Simulation summary

stannite Cu2CdSnSe4 | HSE12s | calculated gap between filled and empty levels 0.831 eV
ordered CdS0.25Te0.75 [R3m] | WC | calculated gap between filled and empty levels 0.137 eV
Y2C3N6 [C2/m], arsenic-on-carbon substitution (site 2 of 2), sublattice concentration 1/9 | DFT-LDA | calculated gap between filled and empty levels 0.222 eV
W2MoVTe8 [P3m1] | GGA-PBEsol (remark: doubtful: the moment doesn't fit the electron count, so bands are partly filled on this k-mesh) | calculated gap between filled and empty levels 0.000 eV
In2MnZr2S6 [C2/m], neutral copper interstitial defect, calculated in a cell of 33 atoms | DFT-LDA (remark: not the ground state) | calculated gap between filled and empty levels 0.000 eV
In3Al4As4Sb3 [Cm] | optB86b-vdW | calculated gap between filled and empty levels 0.000 eV
HgGeSb2 [I-42d], aluminum-on-germanium substitution, sublattice concentration 1/10 | BEEF-vdW | calculated gap between filled and empty levels 0.000 eV
cubic Cu3N, tungsten-on-copper substitution, sublattice concentration 1/24 | HSE (remark: doubtful: the moment doesn't fit the electron count, so bands are partly filled on this k-mesh) | calculated gap between filled and empty levels 0.000 eV | net spin moment of the cell 1.5 μB | largest spin moment on one atom 1.166 μB